{"formula": "SnPt₄", "sg": "I4/m, No. 87", "xc": "r2SCAN meta-GGA", "lattice constant a [Å]": 6.289, "lattice constant c [Å]": 4.087, "density [g/cm³]": 18.47, "mean distance to the nearest neighbour [Å]": 2.782, "shortest distance between two atoms [Å]": 2.775}
{"formula": "SrHf14Si9", "sg": "Cm", "case": "close pair", "xc": "SCAN+rVV10", "density of states within about 0.4 eV of the Fermi level [states/eV per atom]": 0.496}
{"formula": "Sn₃InAu₄Sr₂", "sg": "P4̄m2, No. 115", "case": "aluminum-for-indium substitution (Al_In), 1 out of 4", "xc": "r2SCAN meta-GGA", "substitution energy [eV]": -0.09}
{"formula": "MnPdCaGe₂", "sg": "I4̄m2, No. 119", "xc": "SevenNet-0 (machine-learned potential)", "remark": "without LO-TO splitting", "top optical phonon [cm⁻¹]": 190}
{"formula": "Au₄Mn₃", "sg": "I4/mmm, No. 139", "xc": "DFT (PBEsol)", "remark": "not the ground state; without LO-TO splitting", "top optical phonon [cm⁻¹]": 225}
{"formula": "SnGaF5", "sg": "C2/c", "xc": "HSE06 hybrid DFT", "calculated widest gap near the Fermi level [eV]": 5.008, "calculated gap between filled and empty levels [eV]": 5.008}
{"formula": "AgY₂Mg", "sg": "Fm3̄m, No. 225", "xc": "HSE06 hybrid DFT", "density of states within about 0.4 eV of the Fermi level [states/eV per atom]": 0.704}
{"formula": "Zn₃Ga₂RuSc₃", "sg": "P6̄2m, No. 189", "xc": "PET-MAD-S 1.6 (machine-learned potential)", "energy of formation [eV per atom]": -0.51}
{"formula": "Gd₂B₃C₂(010)", "sg": "Cmmm, No. 65", "case": "13.6 Å thick film", "xc": "HSE06 hybrid DFT", "work function [eV]": 5.26}
{"formula": "Ga₃FeNb₂(101̄0)", "sg": "P6₃/mmc, No. 194", "case": "4.4 Å thick film", "xc": "HSE06 hybrid DFT", "remark": "doubtful: it includes the strain energy of another functional's geometry", "surface energy [J/m²]": 1.76}
{"formula": "SnS2", "sg": "R-3m", "case": "sheet, 2 layers", "xc": "rVV10", "mean electron mass [electron masses]": 0.39}
{"formula": "In₂Zr(001)", "sg": "I4₁/amd, No. 141", "case": "13.6 Å thick film", "xc": "DFT-LDA", "work function [eV]": 4.12}
{"formula": "Ca4ZnSn2", "sg": "R-3m", "case": "neutral Sn-on-Zn antisite, 28-atom cell, from the pure elements", "xc": "r2SCAN meta-GGA", "defect formation energy [eV]": 0.30}
{"formula": "Ni₂Zr₅(100)", "sg": "C2/c, No. 15", "case": "7.6 Å thick film", "xc": "r2SCAN meta-GGA", "work function [eV]": 2.91}
{"formula": "Cu₂Ru₂NiIr", "sg": "C2/m, No. 12", "xc": "MACE-MPA-0 (machine-learned potential)", "bulk modulus [GPa]": 220}
{"formula": "Sn₂AgPdLa", "sg": "P4/nmm, No. 129", "case": "neutral interstitial hydrogen atom (Hᵢ), calculated in a cell of 30 atoms", "xc": "r2SCAN meta-GGA", "density of states within about 0.4 eV of the Fermi level [states/eV per atom]": 0.382}
{"formula": "Zn₉Sc₂Ca", "sg": "C2/m, No. 12", "xc": "MACE-MPA-0 (machine-learned potential)", "remark": "without LO-TO splitting", "top optical phonon [cm⁻¹]": 193}
{"formula": "KRuTeO6", "sg": "P312", "case": "(11-20) surface, 7.8 Å film", "xc": "DFT (PBEsol)", "remark": "not the ground state; doubtful", "work function [eV]": 5.79}
{"formula": "MgZn2Al2", "sg": "I4/mmm", "case": "(100) surface, 7.7 Å film", "xc": "DFT (PBEsol)", "surface energy [J/m²]": 1.12}
{"formula": "Ni₄YP₂", "sg": "P4₂/mnm, No. 136", "xc": "DFT (PBEsol)", "density of states within about 0.4 eV of the Fermi level [states/eV per atom]": 0.706}
{"formula": "Mn₄NbZr", "sg": "P3̄m1, No. 164", "xc": "PET-OMat-S (machine-learned potential)", "remark": "without LO-TO splitting", "top optical phonon [cm⁻¹]": 301}
{"formula": "Sc3Co2Zn", "sg": "P4/mmm", "xc": "mBEEF", "remark": "doubtful: it includes the strain energy of another functional's geometry", "energy of formation [eV per atom]": -0.37}
{"formula": "AcKCl₄", "sg": "Fd3̄m, No. 227", "xc": "PET-MAD-S 1.6 (machine-learned potential)", "volume [Å³ per atom]": 31.1}
{"formula": "Rb2MnF5", "sg": "P4/mmm", "case": "neutral H interstitial, 32-atom cell", "xc": "r2SCAN meta-GGA", "remark": "doubtful", "net spin moment of the cell [μB]": 0.018, "largest spin moment on one atom [μB]": 3.830}